Q: What does r2SCAN+rVV10 give for an antiparallel bilayer of H-WTe2 on SnS2 with its upper layer shifted 7/12 of the cell's long diagonal from AbC CbC stacking (sites lettered from the bottom, anions in capitals, strained to a common lattice, AbC AcA is at 1/3) (remark: not checked against measurements; rough, as the gap is nearly or fully closed)?
A: The energy relative to AbC AcA stacking is 29.83 meV per unit cell, the interlayer spacing between the facing atomic planes is 3.447 Å and the electrostatic potential step (vacuum above minus below) is 186.9 mV.

Q: What does DFT-LDA give for an antiparallel bilayer of H-WTe2 on PtS2 in AbC BaB stacking (sites lettered from the bottom, anions in capitals, strained to a common lattice) (remark: not checked against measurements)?
A: The energy relative to AbC AcA stacking is 36.19 meV per unit cell, the interlayer spacing between the facing atomic planes is 3.049 Å, the electrostatic potential step (vacuum above minus below) is 292.4 mV, the interlayer shear mode of rigid layers is 16.5 cm-1 and the interlayer breathing mode of rigid layers is 27.0 cm-1.